Within rev-vdW-DF2, cyclo[CH2CH2CHCHCH] adsorbed on Ir(211) is found to have a shortest C–Ir bond length between adsorbate and surface of 2.12 Å and a longest C-C bond length in the adsorbate of 1.55 Å.